Computed values

| formula | case | theory | remark | zinc-67 quadrupolar coupling C_Q [MHz] | η_Q |
|---|---|---|---|---|---|
| amorphous InGaZnO4 (cooled at 3 K/ps) | Zn atom (bonded to 4 O; 2.78 Å from the defect) at an O vacancy holding one H (charge -1; as H on metal; the missing O was bonded to 1 Ga and 3 Zn; nearest metals Zn at 2.0 Å, Ga at 2.0 Å, In at 2.1 Å, Zn at 2.8 Å and Ga at 2.9 Å) | r2SCAN | such values missed their lab check; a learned potential made the glass; metals trap two of the electrons, and in HSE06 such forms are almost never as stable as charge +1 | -29.3 | 0.82 |